## PdMg$_{2}$ in No. 62, wavelength: 633, thickness: 10
PBE, for the best-conducting or the mean polarisation results
E$_{pl}$ of the lowest plasmon mode (best-conducting or average polarization): 12.41 eV

## Al$_{2}$Pd$_{2}$Sr in No. 139
r2SCAN, for the best-conducting or the mean polarisation results
E$_{pl}$ of the lowest plasmon mode (best-conducting or average polarization): 12.90 eV

## Sc2PtAu in Fm-3m
r2SCAN, for the best-conducting or the mean polarisation results
remark: above a zero of ε1 at 2.37 eV that is too damped to count
E$_{pl}$ of the lowest plasmon mode (best-conducting or average polarization): 11.90 eV

## PtPd$_{2}$Ca$_{3}$P$_{3}$ in No. 189
r2SCAN, for the best-conducting or the mean polarisation results
E$_{pl}$ of the lowest plasmon mode (best-conducting or average polarization): 3.69 eV

## PdSb2 in Pnnm
r2SCAN, for the best-conducting or the mean polarisation results
E$_{pl}$ of the lowest plasmon mode (best-conducting or average polarization): 16.32 eV

## NaZr2Te6 in Pmm2
r2SCAN+rVV10, for the best-conducting or the mean polarisation results
E$_{pl}$ of the lowest plasmon mode (best-conducting or average polarization): 16.24 eV

## Pt$_{3}$Si in No. 140
r2SCAN, for the best-conducting or the mean polarisation results
E$_{pl}$ of the lowest plasmon mode (best-conducting or average polarization): 18.22 eV

## BiO in R-3m, wavelength: 633, thickness: 10
r2SCAN, for the best-conducting or the mean polarisation results
E$_{pl}$ of the lowest plasmon mode (best-conducting or average polarization): 9.84 eV
ħω at interband Im ε = 1 (best-conducting or mean polarization): 1.22 eV

## Ga$_{2}$Pt$_{2}$MgGe in No. 115
r2SCAN, for the best-conducting or the mean polarisation results
E$_{pl}$ of the lowest plasmon mode (best-conducting or average polarization): 16.21 eV

## Co$_{2}$BaP$_{2}$ in No. 139
r2SCAN+rVV10, for the best-conducting or the mean polarisation results
remark: above a zero of ε1 at 1.77 eV that is too damped to count
E$_{pl}$ of the lowest plasmon mode (best-conducting or average polarization): 13.02 eV

## LiCuAl in P3m1
r2SCAN, for the best-conducting or the mean polarisation results
E$_{pl}$ of the lowest plasmon mode (best-conducting or average polarization): 14.57 eV

## NbSnS$_{2}$ in No. 194
r2SCAN+rVV10, for the best-conducting or the mean polarisation results
E$_{pl}$ of the lowest plasmon mode (best-conducting or average polarization): 4.00 eV

## Ta5O11 in P-4m2
r2SCAN+rVV10, for the best-conducting or the mean polarisation results
E$_{pl}$ of the lowest plasmon mode (best-conducting or average polarization): 2.24 eV

## AgO in No. 12
r2SCAN+rVV10, for the best-conducting or the mean polarisation results
E$_{pl}$ of the lowest plasmon mode (best-conducting or average polarization): 3.81 eV

## Al$_{8}$Ca$_{3}$Li in No. 115
r2SCAN, for the best-conducting or the mean polarisation results
E$_{pl}$ of the lowest plasmon mode (best-conducting or average polarization): 13.35 eV

## In$_{2}$PdMg$_{2}$ in No. 123
r2SCAN+rVV10, for the best-conducting or the mean polarisation results
E$_{pl}$ of the lowest plasmon mode (best-conducting or average polarization): 11.83 eV